{"compound": "amorphous In-Ga mixed oxide with a molar In-to-Ga ratio of 3:1", "system": "O atom (bonded to 3 In and 1 Ga; 3.23 Å from the defect) at interstitial H (charge -1; as a hydroxyl; nearest metals In at 2.6 Å, In at 2.6 Å, In at 2.7 Å, Ga at 2.8 Å and Ga at 2.9 Å)", "method": "r²SCAN", "remark": "such values missed their lab check; a learned potential made the glass; it may ionize in a larger cell; metals trap two of the electrons, and in HSE06 such forms are almost never as stable as charge +1", "¹⁷O quadrupole coupling C_Q (eQV_zz/h) [MHz]": 3.74, "asymmetry ηQ of the quadrupole coupling tensor": 0.74}
{"compound": "single Cu adatom at an A-type step on Cu(111) with In in every other edge site", "method": "transition-state theory on PBEsol with r2SCAN+rVV10's prefactor", "remark": "the same calculation in r2SCAN+rVV10 missed its lab check on barriers; the adatom is metastable, as it's lower once it enters or rearranges the surface; the added element's arrangement is assumed; only a scale, as the barrier is under 3 kT", "intralayer hop rate per path on the terrace, 25 °C [s⁻¹]": 2.1e+11, "intralayer hop rate per path on the terrace, 100 °C [s⁻¹]": 3.3e+11, "intralayer hop rate per path on the terrace, 250 °C [s⁻¹]": 5.5e+11, "intralayer hop rate per path on the terrace, 400 °C [s⁻¹]": 7.3e+11}
{"compound": "isolated neutral Cu–La atom pair", "system": "lowest-energy electronic solution found, vs. two non-interacting atoms", "method": "scalar-relativistic r2SCAN", "remark": "not checked against measurements", "pair interaction energy at an interatomic distance of 0.3 Å [eV]": 9718.1, "pair interaction energy at an interatomic distance of 0.35 Å [eV]": 6536.9, "pair interaction energy at an interatomic distance of 0.4 Å [eV]": 4560.5, "pair interaction energy at an interatomic distance of 0.45 Å [eV]": 3192.2, "pair interaction energy at an interatomic distance of 0.5 Å [eV]": 2282.4, "pair interaction energy at an interatomic distance of 0.6 Å [eV]": 1256.4}
{"compound": "the second intermediate in the aqueous cleavage of the Si-N bond of Si(CH3)(NH2)2-NHSiH3 (a cluster model of SiCN) by water", "system": "3 further explicit waters, in pure water, associative path; at this point: adduct", "method": "ωB97M-V/SMD//B3LYP-D4", "Wiberg index of the scissile Si–N bond to the leaving group": 0.38, "IAO partial charge of the central Si [e]": 1.67, "q_IAO(leaving N) [e]": -0.94, "Wiberg bond order (WBO) of the new silicon–oxygen bond": 0.73}
{"compound": "isolated neutral Al–Sb atom pair", "system": "lowest-energy electronic solution found, vs. two non-interacting atoms", "method": "scalar-relativistic Hartree-Fock", "remark": "not checked against measurements; the basis may hold a barely bound electron too tightly", "pair interaction energy at an interatomic distance of 0.4 Å [eV]": 2360.3}
{"compound": "cyclo[C(CH₂)CHCHCHCH]* → cyclo[C(CH₂)CCHCHCH]* + H* on Al/Sc-terminated Al₃Sc(111)", "method": "harmonic transition-state theory on rev-vdW-DF2", "remark": "this method missed its lab check on barriers", "log10(k1/s⁻¹), forward step, T = 200 °C": -1.3, "log10(k1/s⁻¹), forward step, T = 300 °C": 1.2, "log10(k1/s⁻¹), forward step, T = 400 °C": 3.0, "log10 of the reverse rate coefficient in s⁻¹ per surface site at 300 °C, for unit coverages of the reacting species": 1.2, "common logarithm of the reaction probability per molecule striking the surface from the gas at 300 °C": 0.0}
{"compound": "isolated neutral Zn–Sr atom pair", "system": "b = 0 trajectory on the lowest electronic state found, as a function of relative translational energy", "method": "scalar-relativistic Hartree-Fock", "remark": "not checked against measurements", "turning-point distance for a collision energy of 1 eV [Å]": 2.866, "turning-point distance for a collision energy of 3 eV [Å]": 2.283, "turning-point distance for a collision energy of 10 eV [Å]": 1.774, "turning-point distance for a collision energy of 30 eV [Å]": 1.389, "turning-point distance for a collision energy of 100 eV [Å]": 1.063, "turning-point distance for a collision energy of 300 eV [Å]": 0.818}
{"compound": "hexagonal lanthanum(III) oxide", "system": "Y replacing La, lowest formation energy configuration for each q", "method": "HSE", "remark": "the supercell may bias an open shell's anisotropy; not checked against measurements", "strain derivative of the defect formation energy, dE_f/dε, for biaxial tension in the (001) plane, q = +1, EF at the VBM [meV/%]": 24, "dE_f/dε for uniaxial stress ∥ [100] (ε > 0 in tension, q = +1, EF = E_VBM, min. over orientations) [meV/%]": 3, "max. dE_f/dε over orientations (uniaxial stress ∥ [100], tensile ε > 0, q = +1, EF = E_VBM) [meV/%]": 6}
{"compound": "surface reaction CH₃CHO_ads → CH₃CO_ads + H_ads on CoAl(110), Al/Co termination", "method": "harmonic transition-state theory on rev-vdW-DF2", "remark": "this method missed its lab check on barriers", "log10 of the reverse rate coefficient in s⁻¹ per surface site at 300 °C, for unit coverages of the reacting species": 6.7, "common logarithm of the reaction probability per molecule striking the surface from the gas at 300 °C": 0.0}
{"compound": "pristine RuAl (110) facet", "system": "Mo atom (bonded to 6 F, and to Ru of the surface) of intact adsorbed MoF6, 1.00 nm⁻² coverage", "method": "PBEsol ΔSCF on r2SCAN+rVV10 geometries", "remark": "its lab check passed, but had no case like this; partly dissociated, with a bond stretched by over 18%; its calibration, in a metal, may not carry over; at best metastable, as a reacted form is lower; less sure for a transition metal in a compound", "BE(Mo 3d5/2) relative to the Fermi edge with single-line experimental calibration [eV]": 230.07}
{"compound": "NH₃-assisted hydrolysis of the Ga–P bond in the GaP cluster model Ga(OH)₂(H₂O)-PH₂ in aqueous solution", "system": "hydrolytic pathway, 1 M etchant, 3 added explicit waters", "method": "ωB97M-V/SMD//B3LYP-D4", "remark": "this method missed its lab check; includes the metal's uptake of water; the metal may hold too few waters", "E_elec(RC) rel. to isolated reactants [kJ/mol]": -97.6, "electronic energy of the first transition state relative to the separated reactants (H transfer) [kJ/mol]": 1.5, "electronic energy of the intermediate relative to the separated reactants (with the bond whole and no new group other than water on the metal) [kJ/mol]": -45.1, "ΔE(TS2, Ga–P cleavage + H transfer) vs. separated reactants [kJ/mol]": -45.6, "relative electronic energy of the product complex (separated reactants set to zero) [kJ/mol]": -89.8}
{"compound": "gallium- and chlorine-doped TiO₂ anatase (1 Ga in place of titanium and 1 Cl in place of oxygen in 16 formula units)", "system": "most stable configuration found, fully relaxed cell, P1 symmetry", "method": "GGA-PBEsol", "remark": "not checked against measurements", "minimum Γ-point optical phonon wavenumber (48-atom cell, without LO/TO splitting) [cm⁻¹]": 64, "highest Γ-point optical phonon frequency (48-atom cell, without LO-TO splitting) [cm⁻¹]": 836}
{"compound": "the reaction AlCl2* + NiCl2* → AlCl3* + NiCl* on Al/Ni-terminated NiAl(110)", "method": "optB88-vdW//rev-vdW-DF2", "remark": "this method puts whole depositions too far uphill", "reaction energy relative to isolated adsorbed species, without coadsorbate interactions [eV]": -0.18}
{"compound": "amorphous InGaZnO₄", "system": "In atom (bonded to 5 O; 2.71 Å from the defect) at an O vacancy holding two H (charge +2; as one H on metal and a hydroxyl; the missing O was bonded to 2 In, 1 Ga and 1 Zn; nearest metals Ga at 2.0 Å, In at 2.2 Å, Zn at 2.5 Å, In at 2.5 Å and Zn at 3.2 Å)", "method": "LAK on r2SCAN geometries", "remark": "such values missed their lab check, which had only other elements; a learned potential made the glass", "C_Q(¹¹⁵In) [MHz]": 303}
{"compound": "amorphous In-Zn mixed oxide with a molar In-to-Zn ratio of 1:3", "system": "O atom (bonded to 2 In and 2 Zn at 2.04 to 2.16 Å), quenched, defect-free, sample ID 3", "method": "LAK on r2SCAN geometries", "remark": "such values missed their lab check; a learned potential made the glass", "¹⁷O quadrupole coupling C_Q (eQV_zz/h) [MHz]": 2.06}
{"compound": "C₆H₆ adsorbate on Mo₃Si(110), Si-terminated", "method": "rev-vdW-DF2", "d_max(C-C) within the adsorbate [Å]": 1.40}
{"compound": "alpha-quartz silicon dioxide", "space_group": "P3₂21, No. 154", "system": "P replacing Si, charge 0, spin 1/2, about C2 symmetry, nucleus: O with 2 Si at 1.61 to 1.62 Å, 4.09 Å from the atom with the most spin, mean of 2 alike", "method": "HSE", "remark": "this charge is never the stable one", "¹⁷O A_iso [MHz]": -4.95, "anisotropic part b of the ¹⁷O hyperfine interaction (A∥ = a_iso + 2b) [MHz]": -1.80, "e²qQ/h for ¹⁷O [MHz]": -5.04, "asymmetry of the EFG tensor": 0.28, "integrated spin magnetization in the atom's Voronoi volume [electrons]": 0.010, "site-projected net spin of s character (PAW sphere) [electrons]": 0.001}
{"compound": "gaseous YI2", "system": "name: yttrium diiodide", "method": "binary-encounter-Bethe (BEB) theory on Hartree-Fock orbitals with an ωB97M-V threshold", "remark": "not checked against measurements; Hartree-Fock's electronic state may differ from DFT's", "k_ion (Maxwellian electrons, kBT = 2 eV) [m³/s]": 1.7e-15, "k_ion (Maxwellian electrons, kBT = 3 eV) [m³/s]": 9.1e-15, "k_ion (Maxwellian electrons, kBT = 5 eV) [m³/s]": 4.2e-14, "k_ion (Maxwellian electrons, kBT = 10 eV) [m³/s]": 1.6e-13}
{"compound": "wurtzite aluminium nitride", "space_group": "P6₃mc, No. 186", "system": "Sb replacing Al, neutral defects at 1e20 cm⁻³", "method": "PBEsol (partly with r2SCAN force constants) + T-matrix and Boltzmann transport", "remark": "the same calculation in r2SCAN missed its lab check", "average rate of phonon scattering by defects at 2 THz from bond-stiffness changes alone [ns⁻¹]": 4.6, "average rate of phonon scattering by defects at 3 THz from bond-stiffness changes alone [ns⁻¹]": 66, "average rate of phonon scattering by defects at 4 THz from bond-stiffness changes alone [ns⁻¹]": 330, "average rate of phonon scattering by defects at 6 THz from bond-stiffness changes alone [ns⁻¹]": 95, "average rate of phonon scattering by defects at 8 THz from bond-stiffness changes alone [ns⁻¹]": 110, "average rate of phonon scattering by defects at 12 THz from bond-stiffness changes alone [ns⁻¹]": 89}
{"compound": "tetragonal GeSi₃", "space_group": "P4̄m2, No. 115", "system": "Hf replacing Si, ordered alloy, 2g site coordinated by 2 Si and 2 Ge (mean distance 2.38 Å), growth conditions minimizing the formation energy, μ_Hf = -1.72 eV and μ_Si = 0 eV referenced to the elemental phases", "method": "r2SCAN with HSE06 band edges", "remark": "not checked against measurements", "energy of formation for net charge +2 with the electron chemical potential at the VBM [eV]": 4.31, "energy of formation for net charge +1 with the electron chemical potential at the VBM [eV]": 4.02, "energy of formation for net charge 0 with the electron chemical potential at the VBM [eV]": 3.86, "formation energy for EF in the middle of the band gap [eV]": 3.86}
{"compound": "Fe(acac)3 adsorbed on hydroxylated α-Al2O3(0001), with 15.3 bridging OH per nm²", "system": "coverage 0.73 per nm², intact", "method": "ωB97M-V//r2SCAN+rVV10", "remark": "not checked against measurements", "adsorption energy, defined as E(adsorbate/surface) − E(surface) − E(free adsorbate) [eV]": -1.39}
{"compound": "Rh(111) surface alloy with 25 at.% Al in the outermost layer", "method": "RPBE", "remark": "the added element's arrangement is assumed", "WF [eV]": 4.82}
{"compound": "bare Ru(0001) versus amorphous SiO2 with 4.1 OH per nm²", "system": "initial uptake of tricarbonyl(trimethylenemethane)ruthenium after the inhibitor benzaldehyde (100 Pa; a layer with a one-molecule gap in each cell wherever it stays), precursor at 10 Pa", "method": "transition-state theory on optB88-vdW//r2SCAN+rVV10 (no better than guessing on published processes)", "remark": "r2SCAN+rVV10 missed its lab check on sticking probabilities; first steps on ideal surfaces, not a film's selectivity; one patch of a glass that a learned potential made; the reference surface relaxed to a lower form; the slab has a lower form; this approach missed its lab check on selectivity; uptake on Ru(0001) may be too high", "log10 of the Ru(0001)/SiO₂ uptake rate ratio at 150 °C": 1.4}
{"compound": "SnO₂ (P42/mnm) heavily doped with Sb to 1.7×10²¹ cm⁻³ (6.25% substitution of Sn)", "system": "neutral dopants in a periodic supercell, undoped r2SCAN lattice parameters, without SOC", "method": "LAK on r2SCAN geometries", "remark": "the same calculation in HSE06 missed its lab check", "increase in the optical gap ΔEg,opt (undoped host, rigid bands, equal electron density) [eV]": 1.776, "rigid-band electron optical effective mass of the undoped host at equal carrier density [m₀]": 0.454, "unscreened intraband plasma energy ħω_p of the dopant-free host with the Fermi level rigidly shifted to the same electron density [eV]": 2.29}